{"formula": "cubic Cd₄SSe₃", "sg": "P4̄3m", "xc": "MS0", "mean atomic volume [A^3/atom]": 28.1}
{"formula": "rhombohedral Mg₂HgZnS₄", "sg": "R3m", "xc": "GGA-PBEsol", "mean atomic volume [A^3/atom]": 22.4}